## tetragonal In<sub>2</sub>Ga<sub>2</sub>AlAs<sub>5</sub> (#119)
r²SCAN+rVV10 results
E<sub>form</sub>: -0.42 eV atom⁻¹

## tetragonal Ti<sub>3</sub>MoAl<sub>2</sub> (#123)
DFT-r2SCAN results
E<sub>form</sub>: -0.38 eV atom⁻¹

## tetragonal Mo<sub>4</sub>IrRh<sub>3</sub> (#139)
DFT (LDA) results
remark: doubtful: it includes the strain energy of another functional's geometry
E<sub>form</sub>: -0.23 eV atom⁻¹

## monoclinic Ba<sub>4</sub>Tl<sub>3</sub>InAs<sub>4</sub> (#8)
DFT-r2SCAN results
E<sub>form</sub>: -0.91 eV atom⁻¹

## monoclinic CaNbSbO<sub>6</sub> (#8)
WC results
remark: doubtful: it includes the strain energy of another functional's geometry
E<sub>form</sub>: -2.37 eV atom⁻¹

## In3GaSb4 (I-42m)
MS-PBEl results
E<sub>form</sub>: -0.12 eV atom⁻¹

## trigonal Pb<sub>2</sub>SnS<sub>2</sub>Te (#156)
r²SCAN+SOC results
E<sub>form</sub>: -0.44 eV atom⁻¹

## rhombohedral Mg<sub>2</sub>Sn<sub>3</sub>S<sub>3</sub>Se<sub>2</sub> (#166)
DFT-HSE06 results
E<sub>form</sub>: -0.76 eV atom⁻¹

## monoclinic BaAlSiN<sub>3</sub> (#4)
PET-MAD-S 1.6 (machine-learned potential) results
E<sub>form</sub>: -1.43 eV atom⁻¹

## tetragonal LaNiSiN (#129)
SevenNet-l3i5 (machine-learned potential) results
E<sub>form</sub>: -1.06 eV atom⁻¹

## hexagonal BaCu<sub>2</sub> (#191)
mBEEF results
E<sub>form</sub>: -0.07 eV atom⁻¹

## TaNbPd3 (Cmcm)
DFT-PBEsol results
E<sub>form</sub>: -0.35 eV atom⁻¹

## tetragonal Sr<sub>2</sub>MnO<sub>2</sub>Cl<sub>2</sub> (#139)
DFT-HSE06 results
E<sub>form</sub>: -2.48 eV atom⁻¹

## RbGaTe2 (I4/mcm)
DFT-PBEsol results
E<sub>form</sub>: -0.67 eV atom⁻¹

## orthorhombic IrGe<sub>2</sub> (#58)
r²SCAN+rVV10 results
E<sub>form</sub>: -0.23 eV atom⁻¹

## rhombohedral Rb<sub>3</sub>WO<sub>3</sub>F<sub>3</sub> (#146)
DFT-PBEsol results
E<sub>form</sub>: -2.56 eV atom⁻¹

## tetragonal CsIn<sub>4</sub>I<sub>5</sub> (#87)
SevenNet-l3i5 (machine-learned potential) results
E<sub>form</sub>: -0.80 eV atom⁻¹

## triclinic AuPSeS (#1)
PET-OMAD-S+D3(BJ) (machine-learned potential) results
E<sub>form</sub>: -0.03 eV atom⁻¹

## orthorhombic Hf<sub>2</sub>N<sub>2</sub>Se (#71)
WC results
remark: doubtful: it includes the strain energy of another functional's geometry
E<sub>form</sub>: -1.66 eV atom⁻¹

## tetragonal In<sub>4</sub>AlN<sub>5</sub> (#119)
LAK results
remark: doubtful: it includes the strain energy of another functional's geometry
E<sub>form</sub>: -0.40 eV atom⁻¹

## In4GeP2S (I-42m)
DFT-HSE06 results
E<sub>form</sub>: -0.31 eV atom⁻¹

## triclinic Ga<sub>4</sub>Se<sub>7</sub>S (#1)
PET-OMAD-S (machine-learned potential) results
E<sub>form</sub>: -0.41 eV atom⁻¹

## Na2TeO4 (I-42m)
DFT-PBEsol results
E<sub>form</sub>: -1.36 eV atom⁻¹
expt.: Na2TeO4 (phase not stated): formation enthalpy = -313 kcal/mol (298 K)

## tetragonal Au<sub>2</sub>HgSiTe<sub>4</sub> (#121)
PET-OMat-S (machine-learned potential) results
E<sub>form</sub>: -0.08 eV atom⁻¹

## cubic Sc<sub>3</sub>PtO (#221)
DFT-HSE06 results
remark: doubtful: it includes the strain energy of another functional's geometry
E<sub>form</sub>: -1.85 eV atom⁻¹

## monoclinic Rb<sub>2</sub>CsKAg<sub>4</sub>Te<sub>4</sub> (#12)
DFT-r2SCAN results
E<sub>form</sub>: -0.77 eV atom⁻¹

## monoclinic Al<sub>4</sub>TeSe<sub>2</sub>S (#6)
HSE06+D3(BJ) results
E<sub>form</sub>: -0.73 eV atom⁻¹

## trigonal CsNaMg<sub>2</sub>Sb<sub>2</sub> (#164)
DFT-HSE06 results
E<sub>form</sub>: -0.60 eV atom⁻¹

## chalcopyrite AgAlS2 (I-42d)
PBEsol+D3 results
E<sub>form</sub>: -0.88 eV atom⁻¹

## rhombohedral MgLaPdAg (#160)
DFT-PBEsol results
E<sub>form</sub>: -0.49 eV atom⁻¹

## orthorhombic Sc<sub>3</sub>SeS<sub>2</sub> (#63)
DFT-HSE06 results
E<sub>form</sub>: -1.91 eV atom⁻¹

## rhombohedral Mg<sub>2</sub>Cd<sub>3</sub>S<sub>3</sub>Se<sub>2</sub> (#160)
r²SCAN+rVV10 results
remark: doubtful: it includes the strain energy of another functional's geometry
E<sub>form</sub>: -1.09 eV atom⁻¹